Relaxed structures from a DFT study of the aqueous cleavage of the Si-O bond of Si(OH)2F-OH by two HF; 3 further explicit waters, its parts already together

They can include metastable forms and fragments. Learned potentials proposed many of the starting structures.

The reactants' complex (3 F, 11 H, 6 O and 1 Si atoms, singlet), relaxed in B3LYP-D4 in a continuum of water:
21
pbc="F F F"
O -0.041 0.313 2.144
Si -0.478 -1.206 1.83
O 0.786 -1.926 1.055
F -0.667 -1.966 3.229
O -1.88 -1.381 1.046
F -0.444 -0.764 -2.573
F -2.008 0.089 -1.134
O -0.703 2.028 0.188
O 1.664 -0.713 -1.164
O 1.882 1.715 -0.574
H -0.296 1.028 1.501
H 0.746 -2.88 0.87
H -2.01 -0.873 0.203
H 2.128 2.254 -1.343
H -1.216 -0.351 -1.897
H -1.193 2.849 0.353
H -1.282 1.458 -0.373
H 1.411 -1.19 -0.32
H 0.854 -0.768 -1.772
H 1.791 0.307 -0.926
H 0.955 1.976 -0.342

The products' complex (3 F, 11 H, 6 O and 1 Si atoms, singlet), relaxed in B3LYP-D4 in a continuum of water:
21
pbc="F F F"
O 2.125 -0.479 -0.022
Si 1.317 -0.897 -1.429
O -0.185 -1.639 -1.433
F 1.994 -0.495 -2.867
O -1.458 1.016 1.54
F 2.112 -2.407 -1.488
F 0.536 0.618 -1.396
O 0.965 0.572 2.201
O -2.2 -1.089 0.303
O -1.088 2.589 -0.472
H -0.443 1.997 -0.914
H -0.495 0.816 1.857
H -1.792 0.163 1.061
H -1.358 1.717 0.803
H -3.015 -0.944 -0.201
H 2.749 -1.156 0.281
H 1.402 0.186 1.398
H 1.069 -0.093 2.899
H -1.496 -1.271 -0.372
H -0.139 -2.606 -1.48
H -0.6 3.404 -0.273

An intermediate (3 F, 11 H, 6 O and 1 Si atoms, singlet), relaxed in B3LYP-D4 in a continuum of water:
21
pbc="F F F"
O -3.203 -0.29 0.271
Si -1.662 0.227 0.638
O -1.088 1.717 0.102
F -1.104 -0.46 -0.823
O -0.592 -0.784 1.479
F 2.822 0.679 -0.043
F -2.183 0.925 2.122
O 1.18 1.898 -1.228
O 1.664 -1.525 0.566
O 0.657 -2.37 -1.625
H -3.861 -0.057 0.941
H 0.767 -1.226 0.987
H -0.608 -0.669 2.441
H -1.204 2.44 0.737
H 0.304 1.857 -0.735
H 2.079 1.258 -0.578
H 1.416 2.838 -1.294
H 2.173 -0.682 0.356
H 1.388 -1.93 -0.338
H -0.079 -1.726 -1.545
H 1.135 -2.12 -2.432

An intermediate (3 F, 11 H, 6 O and 1 Si atoms, singlet), relaxed in B3LYP-D4 in a continuum of water:
21
pbc="F F F"
O -2.199 -0.817 1.461
Si -1.714 -1.044 -0.104
O -0.199 -1.62 -0.5
F -2.601 -0.467 -1.346
O -0.991 0.66 0.009
F 2.799 0.877 -1.477
F -2.438 -2.564 -0.237
O 2.114 -0.501 0.348
O 0.249 1.649 -2.045
O 0.672 1.144 2.047
H -2.665 -1.571 1.85
H -0.52 1.03 -0.812
H -0.419 0.864 0.801
H -0.158 -2.574 -0.672
H 1.304 -0.975 0.021
H 2.521 0.271 -0.666
H 1.763 0.094 1.051
H -0.037 1.254 -2.883
H 1.197 1.401 -1.951
H 0.398 0.817 2.919
H 0.925 2.072 2.185

The reactants' complex (3 F, 11 H, 6 O and 1 Si atoms, singlet), relaxed in B3LYP-D4 in a continuum of water:
21
pbc="F F F"
O -0.3 2.744 1.182
Si 0.568 2.117 -0.043
O -0.157 2.086 -1.486
F 1.77 3.167 -0.211
O 1.157 0.671 0.412
F -2.066 0.302 -1.842
F -1.532 -2.034 1.538
O -1.147 -1.764 -1.125
O 1.545 -1.294 -1.352
O 0.216 -0.718 2.537
H -1.053 2.249 1.54
H 2.17 -1.987 -1.083
H 0.602 -0.162 1.81
H -0.89 1.441 -1.652
H -0.165 -1.683 -1.221
H -1.313 -1.889 -0.161
H 1.369 -0.027 -0.268
H 1.821 -1.031 -2.246
H -1.666 -0.632 -1.512
H -0.127 -0.092 3.196
H -0.803 -1.463 1.988
